{"compound": "bare α-quartz SiO2(0001), closed by siloxane bridges", "system": "band of the skeletal bend at N bonded to two C and Hf (mixed with the skeletal bend at Hf bonded to three N and O; 3 modes per cell) at the reacting site after the step Hf(NEtMe)4 → Hf(NEtMe)3* + NEtMe*, 1.4 nm² cell", "method": "r²SCAN+rVV10", "remark": "the product may have lower forms", "contrib. of named motion to band [%]": 43}